Calculated properties

- K2PbO2 (P-1, triclinic), fluorine on the oxygen site (F_O) (site 1 of 4), 1 in 16: HSE06 hybrid DFT lattice constant a 7.396 Å, lattice constant b 7.571 Å, lattice constant c 9.987 Å, change in volume per atom 0.791 %
- Ni2AgTe3 (P-3m1), neutral Ni interstitial, 36-atom cell, from the pure elements: DFT (PBEsol) formation energy -0.14 eV
- CuGaAl (P4/nmm, tetragonal), (100) surface, 4.1 Å film: SevenNet-0 (machine-learned potential) surface energy 0.83 J/m²
- L12 Fe3Pt, (311) surface, 6.6 Å film: DFT (PBEsol) surface energy 2.58 J/m²
- Cd3B2O6 (P-1, triclinic), neutral vacant oxygen site (Va_O) (site 2 of 6), 44-atom cell: DD-r²SCANH computed widest gap near the Fermi level 3.830 eV, computed gap between filled and empty levels 3.830 eV
- Ta6RhPt5 (Immm, orthorhombic): DFT (PBEsol) computed band gap 0.00 eV
- ZnReF6 (R-3, rhombohedral), oxygen on the fluorine site (O_F), 16.7% O: r2SCAN meta-GGA lattice constant a 5.113 Å, lattice constant c 13.87 Å, mean distance from the doped site to its 2 nearest neighbours 1.851 Å, change in volume per atom -0.013 %
- Sc4Rh2AuCu (R-3m, rhombohedral), (10-10) surface, 4.0 Å film: SOGGA work function 3.14 eV
- Nb2Co7 (C2/m), (001) surface, 17.5 Å film: HSE06 hybrid DFT (remark: doubtful: the cells may be in different spin or electronic states, so their differences needn't come from the stated change) density of states within about 0.2 eV of the Fermi level 0.336 states/eV per atom, spin polarisation near the Fermi level 22.20 %
- FeSO4 (Pmn21, orthorhombic), (100) surface, 8.9 Å film: SevenNet-l3i5 (machine-learned potential) (remark: not the ground state) surface energy 0.30 J/m²
- MgPd3P (P21/m, monoclinic), (010) surface, 7.8 Å film: PET-MAD-S 1.6 (machine-learned potential) surface energy 1.11 J/m²
- In4NPAs2 (P-42m, tetragonal), neutral vacant indium site (Va_In), 32-atom cell: N12 density of states within about 0.4 eV of the Fermi level 0.369 states/eV per atom